DFT results

formula & symmetry & case & functional & surface energy [J/m^2] \\
\hline
orthorhombic Sc$_{11}$Rh$_{4}$In$_{9}$ & Cmmm & (010) surface & r2SCAN+rVV10 & 1.55 \\
monoclinic BaZr$_{2}$O$_{5}$ & C2/m & (20$\bar{1}$) surface & r²SCAN & 0.99 \\